r²SCAN gives Ni2Pd2Pt (Immm) an optical reflectivity R at 450 nm of 63 %, an optical reflectivity R at 550 nm of 67 %, an optical reflectivity R at 633 nm of 71 % and an optical reflectivity R at 650 nm of 72 %. r²SCAN predicts that Sc₂MgS (R3̄m) has an optical reflectivity R at 450 nm of 54 %, an optical reflectivity R at 550 nm of 52 %, an optical reflectivity R at 633 nm of 51 % and an optical reflectivity R at 650 nm of 51 %. r²SCAN predicts that Pd₆Cu₅Ga (Cmmm) has an optical reflectivity R at 450 nm of 55 %, an optical reflectivity R at 550 nm of 61 %, an optical reflectivity R at 633 nm of 65 % and an optical reflectivity R at 650 nm of 65 %. r²SCAN+rVV10 gives ZnAu₂SiTe₄ (I4̄2m) an optical reflectivity R at 450 nm of 37 %, an optical reflectivity R at 550 nm of 35 %, an optical reflectivity R at 633 nm of 33 % and an optical reflectivity R at 650 nm of 33 %.